First-principles data

According to PBEsol, Hf3ZrO8 (I-42m) (-2% biaxial strain in the (001) plane) (remark: without LO-TO splitting) has a highest Γ-point phonon frequency of 734 cm-1.
At the PBEsol level, LiCrSe2 (No. 166) (remark: without LO-TO splitting) shows a highest Γ-point phonon frequency of 279 cm-1.
According to MEAM (force field), Mn5Fe2Co7 (No. 123) (remark: without LO-TO splitting) has a highest Γ-point phonon frequency of 288 cm-1.
According to HSE06+D3(BJ), C46H26Br6N8O12 (No. 2) (pressure: 3 GPa) (remark: without LO-TO splitting) has a highest Γ-point phonon frequency of 3456 cm-1.
At the SevenNet-0 (machine-learned potential) level, Ga4NbO8 (C2/m) (remark: without LO-TO splitting) shows a highest Γ-point phonon frequency of 684 cm-1.
According to MACE-MPA-0 (machine-learned potential), Ni3AuCu2Bi2 (No. 38) (remark: without LO-TO splitting) has a highest Γ-point phonon frequency of 185 cm-1.
At the MACE-MPA-0 (machine-learned potential) level, Sc4PdNi3 (No. 166) (remark: without LO-TO splitting) shows a highest Γ-point phonon frequency of 221 cm-1.
At the PBEsol level, CrNiSn (F-43m) (remark: not the ground state; without LO-TO splitting) shows a highest Γ-point phonon frequency of 235 cm-1.
At the PET-MAD-S 1.6 (machine-learned potential) level, Cs3NbO2S2 (Imm2) (remark: doubtful: it relaxed to a cell whose proportions differ from the given one's by over 8%; without LO-TO splitting) shows a highest Γ-point phonon frequency of 837 cm-1.
According to HSE06, Ag6Si (No. 123) (remark: without LO-TO splitting) has a highest Γ-point phonon frequency of 267 cm-1.
At the HSE12s level, MnCuCoAl (No. 216) (remark: without LO-TO splitting) shows a highest Γ-point phonon frequency of 275 cm-1.
At the MACE-MPA-0 (machine-learned potential) level, Sr2ZrPd3Sb4 (No. 115) (remark: without LO-TO splitting) shows a highest Γ-point phonon frequency of 171 cm-1.
According to GFN1-xTB (tight binding), InGa4AlP6 (No. 25) (remark: without LO-TO splitting) has a highest Γ-point phonon frequency of 396 cm-1.
At the PET-OMat-S (machine-learned potential) level, Ti5Ga2 (C2/m) (remark: without LO-TO splitting) shows a highest Γ-point phonon frequency of 274 cm-1.
According to r2SCAN, Ba3Al2Ge2 (No. 71) (remark: without LO-TO splitting) has a highest Γ-point phonon frequency of 360 cm-1.
At the PBEsol level, ScInAl2O6 (No. 8) (cell parameters taken from InGaAl2O6) (remark: without LO-TO splitting) shows a highest Γ-point phonon frequency of 772 cm-1.
According to PBEsol, LaGeTaO6 (P42nm) (remark: without LO-TO splitting) has a highest Γ-point phonon frequency of 799 cm-1.
According to PET-OMAD-S (machine-learned potential), Sc3Cu2Zn (No. 123) (remark: without LO-TO splitting) has a highest Γ-point phonon frequency of 227 cm-1.
At the PET-OMat-S (machine-learned potential) level, Nb3WAl2B2 (No. 156) (remark: without LO-TO splitting) shows a highest Γ-point phonon frequency of 660 cm-1.
At the CHGNet 0.3.0 (machine-learned potential) level, BaZr4O9 (No. 59) (remark: without LO-TO splitting) shows a highest Γ-point phonon frequency of 817 cm-1.
According to PBEsol, YPd2Ge2 (No. 129) (remark: without LO-TO splitting) has a highest Γ-point phonon frequency of 262 cm-1.
At the PBEsol level, Ba2Au4InSi3 (P-4m2) (remark: without LO-TO splitting) shows a highest Γ-point phonon frequency of 293 cm-1.
At the PBEsol level, Ag2CaSiSSe3 (No. 8) (remark: without LO-TO splitting) shows a highest Γ-point phonon frequency of 486 cm-1.
At the PET-OMat-S (machine-learned potential) level, Sr2La2CuW2O12 (No. 166) (remark: without LO-TO splitting) shows a highest Γ-point phonon frequency of 817 cm-1.